First-principles data

PBE0-D3(BJ)/SMD//B3LYP-D4 gives Si–Br hydrolysis of SiH3-Br (aqueous, HF-assisted) (with 3 extra explicit water molecules and 1 M etchant, via an associative route) (remark: this method missed its lab check) a relative Gibbs energy of the pre-reactive complex (25 °C, separated reactants as zero) of 29.3 kJ mol⁻¹, a Gibbs free energy of the intermediate (adduct) relative to the separated reactants at 25 °C of 14.3 kJ mol⁻¹, a ΔG(TS2, Si–Br cleavage + 2 H transfers) vs. separated reactants at 25 °C of 14.3 kJ mol⁻¹ and a ΔG_PC relative to isolated reactants (T = 25 °C) of -12.2 kJ mol⁻¹.

ωB97M-V/SMD//B3LYP-D4 predicts that the aqueous cleavage of the Si-N bond of Si(OH)2F-NHSiH3 (a cluster model of silicon nitride) by OH⁻ (3 further explicit waters, etchant at 1 mol/L, associative path) (remark: this method missed its lab check) has a relative Gibbs energy of the pre-reactive complex (25 °C, separated reactants as zero) of -19.6 kJ mol⁻¹, a G_rel of the 1st TS (Si–O formation with 2-fold H transfer, 25 °C, separated reactants as reference) of 30.1 kJ mol⁻¹, a Gibbs free energy of the first intermediate (adduct) relative to the separated reactants at 25 °C of -22.5 kJ mol⁻¹, a G_rel of the 2nd TS (H transfer, 25 °C, reference: reactants at infinite separation) of 16.0 kJ mol⁻¹, a Gibbs energy ΔG of the 2nd intermediate (addition complex) relative to the infinitely separated reactants at 25 °C of 11.1 kJ mol⁻¹ and a Gibbs free energy of the third intermediate (adduct) relative to the separated reactants at 25 °C of -11.5 kJ mol⁻¹.

ωB97M-V/SMD//B3LYP-D4 predicts that attack by HF(aq) on the SiON model cluster Si(OSiH3)2(NH2)-NHSiH3 with rupture of the Si–N bond (with 3 extra explicit water molecules and 1 M etchant, via an associative route) (remark: this method missed its lab check) has a relative Gibbs energy of the pre-reactive complex (25 °C, separated reactants as zero) of 16.6 kJ mol⁻¹, a ΔG‡(TS1) vs. separated reactants (Si–F formation, 25 °C) of 23.7 kJ mol⁻¹, a Gibbs free energy of the first intermediate (adduct) relative to the separated reactants at 25 °C of -30.6 kJ mol⁻¹, a ΔG of TS2 vs. separated reactants (Si–O formation, 25 °C) of 11.9 kJ mol⁻¹, a Gibbs energy ΔG of the 2nd intermediate (addition complex) relative to the infinitely separated reactants at 25 °C of 4.5 kJ mol⁻¹ and a free energy at 25 °C of the third activated complex (2 hydrogen transfers) with the separated reactants taken as zero of 26.0 kJ mol⁻¹.

r2SCAN-D4/SMD//B3LYP-D4 gives the Si–N bond-breaking reaction between HF and Si(OH)2-NH in the Si3N4 model ring Si(OH)2NH(SiH2NH)3 under aqueous conditions (with 3 extra explicit water molecules and 1 M etchant, via an associative route) (remark: this method missed its lab check) a relative Gibbs energy of the pre-reactive complex (25 °C, separated reactants as zero) of 20.4 kJ mol⁻¹, a ΔG‡(TS1) vs. separated reactants (Si–F formation, 25 °C) of 42.0 kJ mol⁻¹, a Gibbs free energy of the first intermediate (adduct) relative to the separated reactants at 25 °C of 1.8 kJ mol⁻¹, a Gibbs energy ΔG of the 2nd intermediate (addition complex) relative to the infinitely separated reactants at 25 °C of 0.2 kJ mol⁻¹, a G_rel(TS2) at 25 °C (Si–N bond rupture, isolated reactants = 0) of 8.7 kJ mol⁻¹ and a ΔG_PC relative to isolated reactants (T = 25 °C) of -39.4 kJ mol⁻¹.

r2SCAN-D4/SMD//B3LYP-D4 predicts that aqueous-phase Si–Si bond scission in the Si(SiH3)(OH)2-SiH3 cluster model of Si through acid hydrolysis by H3O⁺ (with 3 extra water molecules treated explicitly, 1 mol L⁻¹ etchant, direct pathway involving no adduct) (remark: this method missed its lab check; probably too high, as the hydronium must stay beside the bond) has a relative Gibbs energy of the pre-reactive complex (25 °C, separated reactants as zero) of 24.0 kJ mol⁻¹, a ΔG(separated reactants → TS, 25 °C) for concerted Si–O formation, Si–Si cleavage and 3 H transfers of 132.1 kJ mol⁻¹ and a ΔG_PC relative to isolated reactants (T = 25 °C) of -66.0 kJ mol⁻¹.

ωB97M-V/SMD//B3LYP-D4 gives the aqueous cleavage of the Si-N bond of Si(OSi(OH)3)(OH)2-NHSiH3 (a cluster model of nitride with silica on it) by H3PO4 (with 3 extra explicit water molecules and 1 M etchant, via an associative route) (remark: this method missed its lab check) a relative Gibbs energy of the pre-reactive complex (25 °C, separated reactants as zero) of 20.0 kJ mol⁻¹, a ΔG‡(TS1) vs. separated reactants (Si–O formation, 25 °C) of 30.5 kJ mol⁻¹, a Gibbs free energy of the intermediate (adduct) relative to the separated reactants at 25 °C of -3.5 kJ mol⁻¹, a G_rel(TS2) at 25 °C (Si–N bond rupture, isolated reactants = 0) of 7.9 kJ mol⁻¹ and a ΔG_PC relative to isolated reactants (T = 25 °C) of -40.6 kJ mol⁻¹.

PBE0-D3(BJ)/SMD//B3LYP-D4 gives the aqueous oxidation of the Si-Si bond of Si(SiH3)2(OH)-SiH3 (a cluster model of silicon) by H2O2 with H3O⁺ (extra explicit H2O: 3, etchant: 1 M and preassociated, oxidation: single-step) (remark: this method missed its lab check) a relative Gibbs energy of the pre-reactive complex (25 °C, separated reactants as zero) of 10.4 kJ mol⁻¹, a Gibbs energy of the transition state relative to the separated reactants (2 Si-O bonds form, Si-Si breaks, O-O breaks and 3 H transfers, 25 °C) of 102.1 kJ/mol and a ΔG_PC relative to isolated reactants (T = 25 °C) of -492.5 kJ mol⁻¹.

r2SCAN-D4/SMD//B3LYP-D4 gives the aqueous cleavage of the Si-O bond of Si(OH)2-O in the ring Si(OH)2O(Si(OH)2O)3 (a cluster model of SiO2) by water (+3 explicit H2O, pure H2O, associative) (remark: this method missed its lab check) a relative Gibbs energy of the pre-reactive complex (25 °C, separated reactants as zero) of -17.7 kJ mol⁻¹, a ΔG‡(TS1) vs. separated reactants (Si–O formation, 25 °C) of 37.7 kJ mol⁻¹, a Gibbs free energy of the first intermediate (adduct) relative to the separated reactants at 25 °C of 31.4 kJ mol⁻¹, a Gibbs energy ΔG of the 2nd intermediate (addition complex) relative to the infinitely separated reactants at 25 °C of 57.0 kJ mol⁻¹, a ΔG‡ for H transfer via TS3 measured from the separated reactants at 25 °C of 61.7 kJ mol⁻¹ and a Gibbs free energy of the third intermediate (adduct) relative to the separated reactants at 25 °C of 58.2 kJ mol⁻¹.

LC-ωPBE-D3(BJ)/SMD//B3LYP-D4 predicts that the aqueous cleavage of the Sc-O bond of Sc(OH)F(H2O)-OSc(OH)2(H2O) (a cluster model of Sc2O3) by HF with H3O⁺ (3 further explicit waters, etchant at 1 mol/L, its parts already together, a path on which the metal first binds the new group) (remark: this method missed its lab check; includes the metal's uptake of water; the metal may hold too few waters; forms with a further bridge, which can be much lower, were left out) has a relative Gibbs energy of the pre-reactive complex (25 °C, separated reactants as zero) of -143.1 kJ mol⁻¹, a ΔG‡(TS1) vs. separated reactants (Sc–F formation, 25 °C) of -136.2 kJ mol⁻¹, a Gibbs free energy change from the separated reactants to the bond-intact intermediate bearing a new non-water ligand on the metal center at 25 °C of -189.4 kJ mol⁻¹, a G_rel(TS2) at 25 °C (Sc–O bond rupture, isolated reactants = 0) of -141.7 kJ mol⁻¹ and a ΔG_PC relative to isolated reactants (T = 25 °C) of -171.9 kJ mol⁻¹.

ωB97M-V/C-PCM//B3LYP-D4 gives the hydrolysis of the Si–C bond in SiF3-CH(SiH3)2 (a cluster model of SiC or SiCO) by water in aqueous solution (+3 explicit H2O, pure H2O, associative) (remark: this method missed its lab check) a relative Gibbs energy of the pre-reactive complex (25 °C, separated reactants as zero) of 24.0 kJ mol⁻¹, a Gibbs energy of the first transition state relative to the separated reactants (2 Si-O bonds form, 25 °C) of 75.7 kJ/mol, a Gibbs free energy of the intermediate (adduct) relative to the separated reactants at 25 °C of 42.0 kJ mol⁻¹, a Gibbs free energy of TS2 (Si–C bond cleavage with H transfer) relative to the separated reactants at 25 °C of 154.0 kJ mol⁻¹ and a ΔG_PC relative to isolated reactants (T = 25 °C) of -34.3 kJ mol⁻¹.

PBE0-D3(BJ)/SMD//B3LYP-D4 predicts that H3PO4-assisted hydrolysis of the Si–N bond in the silicon nitride cluster model Si(NH2)(OH)2-NH2 in aqueous solution (with 3 extra explicit water molecules and 1 M etchant, via an associative route) (remark: this method missed its lab check) has a relative Gibbs energy of the pre-reactive complex (25 °C, separated reactants as zero) of -22.5 kJ mol⁻¹, a ΔG‡(TS1) vs. separated reactants (Si–O formation, 25 °C) of 0.5 kJ mol⁻¹, a Gibbs free energy of the first intermediate (adduct) relative to the separated reactants at 25 °C of -13.5 kJ mol⁻¹, a G_rel of the 2nd TS (H transfer, 25 °C, reference: reactants at infinite separation) of -14.4 kJ mol⁻¹, a Gibbs energy ΔG of the 2nd intermediate (addition complex) relative to the infinitely separated reactants at 25 °C of -20.2 kJ mol⁻¹ and a free energy at 25 °C of the third activated complex (2 hydrogen transfers) with the separated reactants taken as zero of -15.5 kJ mol⁻¹.

r2SCAN-D4/SMD//B3LYP-D4 predicts that Si–O bond cleavage in Si(OSiH3)(OH)F-OSiH3 (a cluster model of SiO2) by HF2⁻ in aqueous solution (with 3 extra explicit water molecules and 1 M etchant, via an associative route) (remark: this method missed its lab check) has a relative Gibbs energy of the pre-reactive complex (25 °C, separated reactants as zero) of 9.1 kJ mol⁻¹, a G_rel of the 1st TS (Si–F formation with 2-fold H transfer, 25 °C, separated reactants as reference) of 24.7 kJ mol⁻¹, a Gibbs free energy of the intermediate (adduct) relative to the separated reactants at 25 °C of 4.0 kJ mol⁻¹, a ΔG(separated reactants → TS2) for Si–O bond cleavage with transfer of hydrogen at 25 °C of 37.1 kJ mol⁻¹ and a ΔG_PC relative to isolated reactants (T = 25 °C) of -6.2 kJ mol⁻¹.

ωB97M-V/C-PCM//B3LYP-D4 gives the wet-chemical oxidation of the Ge-H bond in a Ge(GeH3)2(SiH3)-H cluster representing SiGe by aqueous HO2⁻ (oxidation in a single elementary step, 1 molar etchant, 3 more waters included explicitly) (remark: this method missed its lab check) a relative Gibbs energy of the pre-reactive complex (25 °C, separated reactants as zero) of 27.5 kJ mol⁻¹ and a ΔG_PC relative to isolated reactants (T = 25 °C) of -325.2 kJ mol⁻¹.

ωB97M-V/C-PCM//B3LYP-D4 predicts that the Si-C bond-breaking step in wet etching of low-k SiCOH (modeled by the SiF3-CH3 cluster) by aqueous OH⁻ (no further explicit waters, etchant at 1 mol/L, associative path) (remark: this method missed its lab check; with so few waters the separated reactants lie too high, so the etchant seems too reactive) has a relative Gibbs energy of the pre-reactive complex (25 °C, separated reactants as zero) of 20.5 kJ mol⁻¹, a ΔG‡(TS1) vs. separated reactants (Si–O formation, 25 °C) of 20.9 kJ mol⁻¹, a Gibbs free energy of the intermediate (adduct) relative to the separated reactants at 25 °C of -131.3 kJ mol⁻¹, a Gibbs free energy of TS2 (Si–C bond cleavage with H transfer) relative to the separated reactants at 25 °C of 22.3 kJ mol⁻¹ and a ΔG_PC relative to isolated reactants (T = 25 °C) of -184.3 kJ mol⁻¹.

LC-ωPBE-D3(BJ)/SMD//B3LYP-D4 predicts that aqueous-phase scission of the gallium–nitrogen bond in Ga(OH)2(H2O)-NHGa(OH)2(H2O) (a molecular model for GaN) by the Cl⁻ ion (with 3 extra explicit water molecules and 1 M etchant, route where the new group first attaches to the metal) (remark: this method missed its lab check; includes the metal's uptake of water; the metal may hold too few waters; forms with a further bridge, which can be much lower, were left out) has a relative Gibbs energy of the pre-reactive complex (25 °C, separated reactants as zero) of 0.4 kJ mol⁻¹, a Gibbs free energy change from the separated reactants to the bond-intact intermediate bearing a new non-water ligand on the metal center at 25 °C of -9.9 kJ mol⁻¹, a G_rel(TS2) at 25 °C (Ga–N bond rupture, isolated reactants = 0) of 47.7 kJ mol⁻¹ and a ΔG_PC relative to isolated reactants (T = 25 °C) of -25.5 kJ mol⁻¹.

ωB97M-V/SMD//B3LYP-D4 predicts that the oxidation of the In–N bond in the InN cluster model InCl2(H2O)-NH2 by Br2 in aqueous solution (3 further explicit waters, etchant at 1 mol/L) (remark: this method missed its lab check; includes the metal's uptake of water; the metal may hold too few waters) has a relative Gibbs energy of the pre-reactive complex (25 °C, separated reactants as zero) of 15.3 kJ mol⁻¹ and a ΔG_PC relative to isolated reactants (T = 25 °C) of -18.5 kJ mol⁻¹.

ωB97M-V/C-PCM//B3LYP-D4 predicts that the aqueous Si(CH3)(NH2)2-NHSiH3 + HF reaction (Si–N cleavage, SiCN cluster model) (with 3 extra explicit water molecules and 1 M etchant, via an associative route) (remark: this method missed its lab check) has a relative Gibbs energy of the pre-reactive complex (25 °C, separated reactants as zero) of 10.6 kJ mol⁻¹, a ΔG‡(TS1) vs. separated reactants (Si–O formation, 25 °C) of 39.0 kJ mol⁻¹, a Gibbs free energy of the first intermediate (adduct) relative to the separated reactants at 25 °C of 6.0 kJ mol⁻¹, a TS2 free energy vs. free reactants (2 H transfers, 25 °C) of 18.2 kJ mol⁻¹, a Gibbs energy ΔG of the 2nd intermediate (addition complex) relative to the infinitely separated reactants at 25 °C of 0.6 kJ mol⁻¹ and a free energy at 25 °C of the third activated complex (2 hydrogen transfers) with the separated reactants taken as zero of 10.7 kJ mol⁻¹.

PBE0-D3(BJ)/SMD//B3LYP-D4 predicts that Si–Si bond scission in SiH2(SiH3)-SiH3 (Si cluster model) by aqueous HF in the presence of HCl (1 M pre-complexed etchant, +3 explicit H2O, direct reaction, no adduct formed) (remark: this method missed its lab check; a structure keeps a stray imaginary mode) has a relative Gibbs energy of the pre-reactive complex (25 °C, separated reactants as zero) of 30.8 kJ mol⁻¹.

PBE0-D3(BJ)/SMD//B3LYP-D4 predicts that the splitting of SiH2(GeH3)-GeH3 (model cluster for SiGe) at its Si–Ge bond by the OH⁻ anion together with the N(CH3)4⁺ cation in aqueous medium (associative route in 1 M pre-associated etchant with 3 extra explicit solvent waters) (remark: this method missed its lab check) has a relative Gibbs energy of the pre-reactive complex (25 °C, separated reactants as zero) of 23.2 kJ mol⁻¹, a Gibbs free energy of the first intermediate (adduct) relative to the separated reactants at 25 °C of 21.9 kJ mol⁻¹, a Gibbs energy of the 2nd intermediate with respect to the infinitely separated reactants at 25 °C (bond ruptured, new group attached to the centre) of 18.5 kJ mol⁻¹, a ΔG‡ for H transfer via TS3 measured from the separated reactants at 25 °C of 20.6 kJ mol⁻¹ and a ΔG_PC relative to isolated reactants (T = 25 °C) of -41.9 kJ mol⁻¹.

ωB97M-V/SMD//B3LYP-D4 gives Si–Si bond rupture on H₂O attack in aqueous medium (silicon represented by the cluster Si(SiH3)2(OH)–SiH3) (+3 explicit H2O, pure H2O, associative) (remark: this method missed its lab check) a relative Gibbs energy of the pre-reactive complex (25 °C, separated reactants as zero) of 12.5 kJ mol⁻¹, a G_rel of the 1st TS (Si–O formation with 2-fold H transfer, 25 °C, separated reactants as reference) of 94.5 kJ mol⁻¹, a Gibbs free energy of the intermediate (adduct) relative to the separated reactants at 25 °C of 94.5 kJ mol⁻¹, a ΔG(25 °C) for separated reactants → TS2 (2 H transfers accompanying Si–Si cleavage) of 105.1 kJ mol⁻¹ and a ΔG_PC relative to isolated reactants (T = 25 °C) of -77.0 kJ mol⁻¹.

r2SCAN-D4/SMD//B3LYP-D4 gives Si–N bond cleavage by aqueous OH⁻ in the silicon nitride cluster model Si(NH2)2(OH)-NHSiH3 (1 further explicit water, etchant at 1 mol/L, associative path) (remark: this method missed its lab check; with so few waters the separated reactants lie too high, so the etchant seems too reactive) a relative Gibbs energy of the pre-reactive complex (25 °C, separated reactants as zero) of -14.3 kJ mol⁻¹, a ΔG‡(TS1) vs. separated reactants (Si–O formation, 25 °C) of 39.3 kJ mol⁻¹, a Gibbs free energy of the intermediate (adduct) relative to the separated reactants at 25 °C of 11.2 kJ mol⁻¹, a ΔG(TS2, Si–N cleavage + 2 H transfers) vs. separated reactants at 25 °C of 31.2 kJ mol⁻¹ and a ΔG_PC relative to isolated reactants (T = 25 °C) of -37.7 kJ mol⁻¹.

PBE0-D3(BJ)/SMD//B3LYP-D4 predicts that the aqueous cleavage of the Si-O bond of Si(CH3)(OH)2-OSiH3 (a cluster model of a low-k organosilicate) by HF with H3PO4 (3 further explicit waters, etchant at 1 mol/L, its parts already together, associative path) (remark: this method missed its lab check) has a relative Gibbs energy of the pre-reactive complex (25 °C, separated reactants as zero) of 17.4 kJ mol⁻¹, a first transition-state free energy with respect to infinitely separated reactants (silicon–fluorine bond formation and hydrogen transfer, 25 °C) of 65.6 kJ mol⁻¹, a Gibbs free energy of the first intermediate (adduct) relative to the separated reactants at 25 °C of 52.1 kJ mol⁻¹, a Gibbs energy ΔG of the 2nd intermediate (addition complex) relative to the infinitely separated reactants at 25 °C of 58.6 kJ mol⁻¹ and a ΔG_PC relative to isolated reactants (T = 25 °C) of 12.9 kJ mol⁻¹.

ωB97M-V/C-PCM//B3LYP-D4 predicts that Si–Si bond scission in Si(GeH3)(SiH3)(OH)-SiH3 (SiGe cluster model) by aqueous F⁻ (with 3 extra explicit water molecules and 1 M etchant, via an associative route) (remark: this method missed its lab check) has a relative Gibbs energy of the pre-reactive complex (25 °C, separated reactants as zero) of 19.5 kJ mol⁻¹, a ΔG‡(TS1) vs. separated reactants (Si–F formation, 25 °C) of 39.3 kJ mol⁻¹, a Gibbs free energy of the first intermediate (adduct) relative to the separated reactants at 25 °C of 17.0 kJ mol⁻¹, a Gibbs free energy ΔG at 25 °C of the second transition state, in which the Si–Si bond breaks, referenced to infinitely separated reactants of 58.1 kJ mol⁻¹, a Gibbs energy of the 2nd intermediate with respect to the infinitely separated reactants at 25 °C (bond ruptured, new group attached to the centre) of 49.9 kJ mol⁻¹ and a ΔG_PC relative to isolated reactants (T = 25 °C) of -60.1 kJ mol⁻¹.

r2SCAN-D4/SMD//B3LYP-D4 gives the aqueous cleavage of the Si-H bond of Si(BH3⁻)(SiH3)(OH)-H (a cluster model of silicon with boron) by HF2⁻ (with 3 extra water molecules treated explicitly, 1 mol L⁻¹ etchant, direct pathway involving no adduct) (remark: this method missed its lab check; continuum solvation is poor at so high a charge) a relative Gibbs energy of the pre-reactive complex (25 °C, separated reactants as zero) of 19.1 kJ mol⁻¹, a Gibbs energy of the activated complex minus that of the isolated reactants at 25 °C (Si–F formation and Si–H rupture with transfer of hydrogen) of 87.1 kJ mol⁻¹ and a ΔG_PC relative to isolated reactants (T = 25 °C) of -67.8 kJ mol⁻¹.